rev-vdW-DF2//r2SCAN+rVV10 run on α-cristobalite SiO2(101) surface with a single-silanol density of 4.9 nm⁻², reaction O-Hf(NEtMe)(OH)2* + H2O → O-Hf(OH)3* + HNEtMe (co-reactant's ligand exchange; following O-H* + Hf(NEtMe)4 → O-Hf(NEtMe)3* + HNEtMe and then O-Hf(NEtMe)3* + H2O → O-Hf(NEtMe)2(OH)* + HNEtMe and then O-Hf(NEtMe)2(OH)* + H2O → O-Hf(NEtMe)(OH)2* + HNEtMe; the grafted Hf is bonded to one O and one OH of the surface), 1.63 nm² surface cell (remark: r2SCAN+rVV10 missed its lab check on barriers) finished: ΔE‡ (from the adsorbed state) = 0.13 eV, TS energy vs. separated reactants = -0.48 eV, barrier for the back reaction of the adsorbed products = 1.01 eV, overall reaction barrier, maximum energy rise from any state to a subsequent state, including product desorption = 0.96 eV
rev-vdW-DF2 on r2SCAN+rVV10 geometries run on HfSiO4 glass, reaction Hf-O + NH3 → Hf-NH2 + H-O of one molecule with one Hf-O bond, a single typical 2.16 Å bond between the attacked Hf (bound to 7 O) and the leaving O (bound to 3 Hf, angles to the bond 90° and 147°) (remark: barely checked against measurements; a learned potential made the glass; other bonds change too; probably about 0.2 eV too low, to judge by coupled cluster on molecules; the search is unsure in glasses with a metal; includes the molecule's move from another atom, where it may react more easily; the attacked bond doesn't fully break) finished: reaction barrier measured from the molecule's most stable state beside the bond = 2.09 eV
rev-vdW-DF2//r2SCAN+rVV10 run on clean (110) surface of tungsten, reaction MoOF4 → MoOF3* + F*, 1.13 nm² supercell (remark: r2SCAN+rVV10 missed its lab check on barriers; a lower path may exist; other bonds change too; the adsorbed molecule has a nearly broken bond) finished: barrier height measured from the adsorbed state = 0.06 eV
RPBE//r2SCAN+rVV10 run on Ge(100) (2×1) dimer surface, one OH and one H per dimer, OH on the same-side atom of successive dimers, reaction O-H* + AlCl3 → O-AlCl2* + HCl (first ligand exchange), 1.28 nm² surface cell (remark: r2SCAN+rVV10 missed its lab check on barriers) finished: ΔE‡ (from the adsorbed state) = 1.03 eV, TS energy vs. separated reactants = -0.07 eV, barrier for the back reaction out of an intermediate = 0.13 eV, overall reaction barrier, maximum energy rise from any state to a subsequent state, including product desorption = 1.03 eV
r2SCAN+rVV10 run on bare TiN(100), reaction [C5H4N]* + MoCl5 → Cl* + [C5H4N]MoCl4* at a full inhibitor layer of pyridine (bound by pyridine → C5H4N* + ½ H2; 4.5 per nm²), 1.78 nm² cell (remark: not checked against measurements; a structure isn't fully relaxed; from a constrained structure, not a true saddle; its electronic state is in doubt; the adsorbed precursor is ionized, so this holds only at about one per cell) finished: barrier height measured from the adsorbed state = 3.64 eV
r2SCAN+rVV10 run on otherwise H-covered Si(001)-(2×1) with an in-plane strain of −1.5%, reaction Cl* + H* → HCl(g) (recombinative desorption; both atoms leave one Si atom) with both atoms from the first of two neighbouring top atoms that aren't dimerised (SiH-Cl and SiH-H), 2.29 nm² surface cell (remark: this method missed its lab check on barriers) finished: activation energy barrier (Ea) = 2.64 eV, barrier for the back reaction of the adsorbed products = 0.51 eV
optB88-vdW//r2SCAN+rVV10 run on amorphous Si3N4 with 4.3 NH2 and 4.3 NH per nm², reaction Ru(PhEt)(Et-chd) → Ru(PhEt)* + Et-chd (Ru(PhEt)(Et-chd) = (1-ethyl-1,4-cyclohexadiene)(ethylbenzene)ruthenium), 1.16 nm² cell (remark: r2SCAN+rVV10 missed its lab check on barriers; a lower path may exist; an approximate top, which may be no true saddle; crowded by its periodic images; its edge-sharing tetrahedra may be unusually reactive; one patch of a glass that a learned potential made; the slab has a lower form) finished: barrier height measured from the adsorbed state = 2.12 eV
r2SCAN+rVV10 run on clean Si(001)-2×1, strained by −3.0% in its plane, reaction N (adatom) + Si (top layer) → N (top layer) + Si (adatom) (an adatom's exchange into the top layer), 2.22 nm² cell (remark: not checked against measurements) finished: activation energy barrier (Ea) = 1.00 eV, reverse barrier height Eb,rev = 0.97 eV